First-principles data

Compound, Space group, System, Method, Remark, Result
H4PdO2I2, Pmna, at 2.5 GPa, PBEsol+DMFT, -, largest lasting moment of a d shell in the paramagnet 0.035 μB; largest instantaneous moment of a d shell 0.822 μB
CoPtCu3Al3, P4mm, on the lattice of CoPtNi3Al3, PBEsol+DMFT, -, largest lasting moment of a d shell in the paramagnet 0.259 μB; largest instantaneous moment of a d shell 1.306 μB; mass enhancement of the quasiparticles 1.318
FeCo2Rh, I-4m2, -, PBEsol+DMFT, -, largest lasting moment of a d shell in the paramagnet 1.792 μB; largest instantaneous moment of a d shell 2.402 μB; mass enhancement of the quasiparticles 2.704
K2MnSe2, Ibam, -, PBEsol+DMFT, not the ground state, largest lasting moment of a d shell in the paramagnet 4.768 μB; largest instantaneous moment of a d shell 4.792 μB
RbCuScF6, P312, -, PBEsol+DMFT, -, largest lasting moment of a d shell in the paramagnet 0.961 μB; largest instantaneous moment of a d shell 0.981 μB
Co5PdGe3, Amm2, -, PBEsol+DMFT, -, largest lasting moment of a d shell in the paramagnet 0.545 μB; largest instantaneous moment of a d shell 1.493 μB; mass enhancement of the quasiparticles 1.891
Sc2MnCuSi4, Amm2, on the lattice of Sc2MnCuGa4, PBEsol+DMFT, -, largest lasting moment of a d shell in the paramagnet 0.654 μB; largest instantaneous moment of a d shell 2.036 μB; mass enhancement of the quasiparticles 1.353
AgCuBr6, R-3, -, PBEsol+DMFT, -, largest lasting moment of a d shell in the paramagnet 0.002 μB; largest instantaneous moment of a d shell 0.265 μB; mass enhancement of the quasiparticles 1.000
DyFe3B2, P6/mmm, -, PBEsol+DMFT, -, largest lasting moment of a d shell in the paramagnet 0.588 μB; largest instantaneous moment of a d shell 1.792 μB; mass enhancement of the quasiparticles 1.782
Ti3SbO2, P-3m1, at 12 GPa, PBEsol+DMFT, -, largest lasting moment of a d shell in the paramagnet 0.258 μB; largest instantaneous moment of a d shell 1.614 μB; mass enhancement of the quasiparticles 1.326
La2NiVO6, R-3, -, PBEsol+DMFT, not the ground state, largest lasting moment of a d shell in the paramagnet 1.847 μB; largest instantaneous moment of a d shell 1.897 μB
CoNiV2Sb4, P-3m1, -1.5% biaxial strain in the (0001) plane, PBEsol+DMFT, -, largest lasting moment of a d shell in the paramagnet 0.591 μB; largest instantaneous moment of a d shell 2.072 μB; mass enhancement of the quasiparticles 1.471
Ti2MnAu2CoAl2, P-4m2, -, PBEsol+DMFT, -, largest lasting moment of a d shell in the paramagnet 0.987 μB; largest instantaneous moment of a d shell 2.196 μB; mass enhancement of the quasiparticles 1.719
FeRuZn6, Cmcm, -, PBEsol+DMFT, -, largest lasting moment of a d shell in the paramagnet 1.844 μB; largest instantaneous moment of a d shell 2.151 μB
Co3Pt2, P-3m1, -, PBEsol+DMFT, -, largest lasting moment of a d shell in the paramagnet 1.194 μB; largest instantaneous moment of a d shell 1.760 μB; mass enhancement of the quasiparticles 2.433
NbW2AlC2, P63/mmc, -, PBEsol+DMFT, -, largest lasting moment of a d shell in the paramagnet 0.000 μB; largest instantaneous moment of a d shell 1.637 μB; mass enhancement of the quasiparticles 1.009